BH on Ru(10-11), periodic surface cell of 0.93 square nanometres by rev-vdW-DF2 -> mean formation energy per adsorbate (17.3 per nm², against BH3(g) and H2(g)) -1.94 eV, mean formation energy per adsorbate (22.7 per nm², against BH3(g) and H2(g)) -1.67 eV, mean formation energy per adsorbate (23.8 per nm², against BH3(g) and H2(g)) -1.61 eV